Simulation summary

## ZnZr2C(001) slab (Cmcm), 6.8 Å thick
r2SCAN meta-GGA results
mean distance to the nearest neighbour: 2.364 Å
distance between the film's outermost nuclei: 4.681 Å
shortest distance between two atoms: 2.269 Å

## Cu2CoRuTi4(110) slab (P4mm), 6.5 Å thick
GGA-PBEsol results
mean distance to the nearest neighbour: 2.459 Å
distance between the film's outermost nuclei: 4.377 Å
shortest distance between two atoms: 2.315 Å

## GaFe4Hf5(101) slab (P4/mmm), 9.2 Å thick
GGA-PBEsol results
remark: doubtful
mean distance to the nearest neighbour: 2.584 Å
distance between the film's outermost nuclei: 8.268 Å
shortest distance between two atoms: 2.482 Å

## SnSi8C(010) slab (Cm), 7.4 Å thick
r2SCAN meta-GGA results
mean distance to the nearest neighbour: 2.167 Å
distance between the film's outermost nuclei: 6.605 Å
shortest distance between two atoms: 1.789 Å

## IrFe2(110) slab (C2/m), 5.3 Å thick
r2SCAN meta-GGA results
mean distance to the nearest neighbour: 2.479 Å
distance between the film's outermost nuclei: 4.377 Å
shortest distance between two atoms: 2.440 Å

## GaAg3Au3(10-11) slab (P6_3/m), 7.6 Å thick
GGA-PBEsol results
mean distance to the nearest neighbour: 2.686 Å
distance between the film's outermost nuclei: 6.629 Å
shortest distance between two atoms: 2.595 Å

## Mg3RhAg2, (101) film, about 9 Å thick (on the ordered crystal's own axes), with Cd for the outermost Ag
GGA-PBEsol results
mean distance to the nearest neighbour: 2.715 Å
height between the outermost atoms: 8.536 Å
distance from a replaced site to the nearest atom of the rest of the film: 2.733 Å

## Ga7Cu2Sr3(100) slab (C2/m), 13.7 Å thick
r2SCAN meta-GGA results
mean distance to the nearest neighbour: 2.701 Å
distance between the film's outermost nuclei: 12.46 Å
shortest distance between two atoms: 2.420 Å

## ZnNiY2, (110)-cut slab, approx. thickness 10 Å, Sc instead of the outermost Y
GGA-PBEsol results
mean distance to the nearest neighbour: 2.637 Å
height between the outermost atoms: 7.006 Å
distance from a replaced site to the nearest atom of the rest of the film: 2.488 Å

## Mg2SrAs2(11-20) slab (P-3m1), 17.6 Å thick
HSE06 hybrid DFT results
mean distance to the nearest neighbour: 2.748 Å
distance between the film's outermost nuclei: 15.54 Å
shortest distance between two atoms: 2.605 Å

## AlGa3Ag(10-10) slab (P6_3mc), 7.7 Å thick
GGA-PBEsol results
mean distance to the nearest neighbour: 2.702 Å
distance between the film's outermost nuclei: 7.098 Å
shortest distance between two atoms: 2.635 Å

## ordered Cd0.4Zn0.6S(100) slab (C2), 13.2 Å thick
HSE06 hybrid DFT results
mean distance to the nearest neighbour: 2.334 Å
distance between the film's outermost nuclei: 12.70 Å
shortest distance between two atoms: 2.156 Å

## AlAuLa(100) slab (Imm2), 4.6 Å thick
r2SCAN meta-GGA results
mean distance to the nearest neighbour: 2.783 Å
distance between the film's outermost nuclei: 2.632 Å
shortest distance between two atoms: 2.607 Å

## Sc5MgSe6(010) slab (C2/m), 5.7 Å thick
r2SCAN meta-GGA results
mean distance to the nearest neighbour: 2.651 Å
distance between the film's outermost nuclei: 3.976 Å
shortest distance between two atoms: 2.561 Å

## PtSi (platinum monosilicide), (110)-cut slab, approx. thickness 8 Å, Ge instead of the outermost Si
GGA-PBEsol results
mean distance to the nearest neighbour: 2.362 Å
height between the outermost atoms: 7.481 Å
distance from a replaced site to the nearest atom of the rest of the film: 2.397 Å

## GaIrTiMg(110) slab (F-43m), 10.9 Å thick
r2SCAN meta-GGA results
mean distance to the nearest neighbour: 2.594 Å
distance between the film's outermost nuclei: 10.49 Å
shortest distance between two atoms: 2.508 Å

## SnGeTe3 (P-31m), two-dimensional crystal, 2-layer-thick film
r²SCAN+rVV10 results
mean distance to the nearest neighbour: 2.647 Å
height between the outermost atoms: 11.20 Å
mean spacing of the layers: 7.209 Å

## AlNiGe(110) slab (F-43m), 5.9 Å thick
r2SCAN meta-GGA results
mean distance to the nearest neighbour: 2.391 Å
distance between the film's outermost nuclei: 3.954 Å
shortest distance between two atoms: 2.375 Å

## BiF2Cl(001) slab (Cmcm), 3.6 Å thick
HSE06 hybrid DFT results
mean distance to the nearest neighbour: 2.359 Å
distance between the film's outermost nuclei: 2.600 Å
shortest distance between two atoms: 2.323 Å

## Sn6PtSr2(0001) slab (P-3m1), 12.0 Å thick
r2SCAN meta-GGA results
mean distance to the nearest neighbour: 2.891 Å
distance between the film's outermost nuclei: 9.470 Å
shortest distance between two atoms: 2.678 Å

## SnSeTe(010) slab (Pnma), 6.0 Å thick
GGA-PBEsol results
mean distance to the nearest neighbour: 2.720 Å
distance between the film's outermost nuclei: 3.952 Å
shortest distance between two atoms: 2.660 Å

## BiHgAs, (11-20)-cut slab, approx. thickness 8 Å, Cd instead of the outermost Hg
GGA-PBEsol results
mean distance to the nearest neighbour: 2.759 Å
height between the outermost atoms: 6.600 Å
distance from a replaced site to the nearest atom of the rest of the film: 3.062 Å

## AlGeP(11-20) slab (P3m1), 3.9 Å thick
r2SCAN meta-GGA results
mean distance to the nearest neighbour: 2.310 Å
distance between the film's outermost nuclei: 2.665 Å
shortest distance between two atoms: 2.289 Å

## SnRh2Ti(100) slab (I4/mmm), 6.1 Å thick
r2SCAN meta-GGA results
mean distance to the nearest neighbour: 2.680 Å
distance between the film's outermost nuclei: 4.619 Å
shortest distance between two atoms: 2.637 Å

## CuNb2(100) slab (I4/mcm), 12.5 Å thick
r2SCAN meta-GGA results
mean distance to the nearest neighbour: 2.549 Å
distance between the film's outermost nuclei: 10.62 Å
shortest distance between two atoms: 2.418 Å

## ZrTiSi, (001) film, about 7 Å thick (on the ordered crystal's own axes), with V for the outermost Zr
GGA-PBEsol results
mean distance to the nearest neighbour: 2.643 Å
height between the outermost atoms: 4.085 Å
distance from a replaced site to the nearest atom of the rest of the film: 2.643 Å

## Pb3SSe2(100) slab (P2_1/m), 14.8 Å thick
HSE06 hybrid DFT results
mean distance to the nearest neighbour: 2.835 Å
distance between the film's outermost nuclei: 13.78 Å
shortest distance between two atoms: 2.690 Å

## Al3Co2Fe(101) slab (P4/mmm), 5.4 Å thick
r2SCAN meta-GGA results
mean distance to the nearest neighbour: 2.401 Å
distance between the film's outermost nuclei: 4.644 Å
shortest distance between two atoms: 2.357 Å

## Mo2SiGe3 (Cm), (010) surface, 6.5 Å film
r2SCAN meta-GGA results
mean distance to the nearest neighbour: 2.560 Å
distance between the film's outermost nuclei: 5.098 Å
shortest distance between two atoms: 2.497 Å

## Cu5Ag2(100) slab (I4/mmm), 4.1 Å thick
r2SCAN meta-GGA results
mean distance to the nearest neighbour: 2.501 Å
distance between the film's outermost nuclei: 2.984 Å
shortest distance between two atoms: 2.414 Å

## AlCo2Zr2(010) slab (Immm), 13.0 Å thick
r2SCAN meta-GGA results
mean distance to the nearest neighbour: 2.437 Å
distance between the film's outermost nuclei: 12.16 Å
shortest distance between two atoms: 2.163 Å

## Pt2Ni (I41/amd), (001) surface, 17.1 Å film
r2SCAN meta-GGA results
mean distance to the nearest neighbour: 2.655 Å
distance between the film's outermost nuclei: 15.43 Å
shortest distance between two atoms: 2.620 Å